[optB86b-vdW] cristobalite-type GeO2 (space group P41212, No. 92), neutral Ge-site vacancy (V_Ge), 24-atom cell, O-rich (remark: doubtful: it includes the strain energy of another functional's geometry): ΔEf = 6.04 eV
[DFT-r2SCAN] Hf3Rh2NiGa2Al (space group Cm), neutral N interstitial, 27-atom cell, from the pure elements (remark: doubtful): ΔEf = -0.90 eV
[DFT (LDA)] tetragonal RuPtGa2 intermetallic (space group P4/mmm, No. 123), neutral Pt-site vacancy (V_Pt), 32-atom cell, from the pure elements (remark: doubtful: it includes the strain energy of another functional's geometry): ΔEf = 1.40 eV
[r²SCAN+SOC] tetragonal LaCu4AsP2 (space group P4/nmm, No. 129), neutral La-site vacancy (V_La), 32-atom cell, from the pure elements (remark: doubtful: it includes the strain energy of another functional's geometry): ΔEf = 3.78 eV
[r²SCAN+rVV10] tetragonal francium potassium chromium oxide FrK2CrO4 (space group I-42m, No. 121), neutral Cr-site vacancy (V_Cr), 32-atom cell, from the pure elements: ΔEf = 11.72 eV
[r²SCAN+rVV10] monoclinic NaLi2LaBi2 intermetallic (space group C2/m, No. 12), neutral Na-site vacancy (V_Na), 24-atom cell, from the pure elements (remark: doubtful: it includes the strain energy of another functional's geometry): ΔEf = 1.19 eV
[DFT-HSE06] tetragonal calcium platinum zinc silicide CaPt2ZnSi (space group P4/nmm, No. 129), neutral native Zn interstitial (Zn_i), 30-atom cell, from the pure elements (remark: doubtful: it includes the strain energy of another functional's geometry): ΔEf = 1.85 eV
[DFT-r2SCAN] trigonal Y3AsTe2 (space group P-3m1, No. 164), neutral As-site vacancy (V_As), 54-atom cell, from the pure elements: ΔEf = 4.47 eV
[DFT-PBEsol] monoclinic titanium palladium antimonide Ti10PdSb5 (space group C2, No. 5), neutral Ti antisite on the Sb site (Ti_Sb) (next to 10 Ti), 32-atom cell, from the pure elements: ΔEf = 2.15 eV
[DFT-PBEsol] tetragonal Ca3Pd2 intermetallic (space group P4/mbm, No. 127), neutral Ca-site vacancy (V_Ca) (6-fold site), 30-atom cell, Ca-rich: ΔEf = 2.67 eV
[SevenNet-0 (machine-learned potential)] Hf4Co7Ge3Si3 (space group R3m), neutral Co-on-Ge antisite, 34-atom cell, from the pure elements: ΔEf = 0.99 eV
[DFT-r2SCAN] orthorhombic tin silicide SnSi4 (space group Imma, No. 74), neutral native Si interstitial (Si_i), 50-atom cell, Si-rich (remark: doubtful): ΔEf = 3.65 eV
[DFT-HSE06] monoclinic tungsten molybdenum nitride W7MoN8 (space group P2, No. 3), neutral Mo antisite on the W site (Mo_W) (site 3 of 4), 32-atom cell, from the pure elements (remark: doubtful: it includes the strain energy of another functional's geometry): ΔEf = -0.55 eV
[DFT-r2SCAN] tetragonal sodium beryllium arsenide NaBe4As3 (space group P4/mmm, No. 123), neutral As-site vacancy (V_As) (4-fold site), 64-atom cell, from the pure elements: ΔEf = 3.17 eV
[DFT-HSE06] monoclinic zirconium cobalt silicide Zr2Co3Si5 (space group C2/c, No. 15), neutral Co antisite on the Si site (Co_Si) (site 2 of 3), 40-atom cell, from the pure elements (remark: doubtful: it includes the strain energy of another functional's geometry): ΔEf = 0.92 eV
[DFT-r2SCAN] monoclinic titanium cobalt palladium arsenide Ti3Co2Pd2As4 (space group Pm, No. 6), neutral Pd-site vacancy (V_Pd) (10-fold site), 33-atom cell, from the pure elements: ΔEf = 0.91 eV
[SevenNet-l3i5 (machine-learned potential)] CdIn2GeO6 (space group R3), neutral Ne interstitial, 40-atom cell, from the pure elements: ΔEf = 0.99 eV
[DFT-r2SCAN] monoclinic magnesium cadmium zinc sulfide Mg2CdZn3S6 (space group Cm, No. 8), neutral native Cd interstitial (Cd_i), 24-atom cell, from the pure elements: ΔEf = 3.35 eV
[DFT-PBEsol] tetragonal Mo2CoNi intermetallic (space group P4/mmm, No. 123), neutral Mo-site vacancy (V_Mo), 32-atom cell, from the pure elements: ΔEf = 2.29 eV
[DFT-r2SCAN] hexagonal scandium niobium boride Sc2NbB6 (space group P6/mmm, No. 191), neutral Sc-site vacancy (V_Sc), 27-atom cell, from the pure elements: ΔEf = 5.23 eV
[SevenNet-l3i5 (machine-learned potential)] YCuAs2 (space group C2/m), neutral O interstitial, 32-atom cell, from the pure elements: ΔEf = -1.65 eV
[r²SCAN-L] stillwellite-type PbBPO5, neutral H at an interstitial site (H_i), 24-atom cell, from the pure elements (remark: doubtful: it includes the strain energy of another functional's geometry): ΔEf = 2.90 eV
[DFT-r2SCAN] rhombohedral barium thallium chromium oxide BaTl2Cr2O8 (space group R-3m, No. 166), neutral native Ba interstitial (Ba_i), 26-atom cell, from the pure elements (remark: doubtful): ΔEf = -0.45 eV
[DFT-PBEsol] HfIrCu4 (space group F-43m), neutral H interstitial, 24-atom cell, from the pure elements: ΔEf = -0.10 eV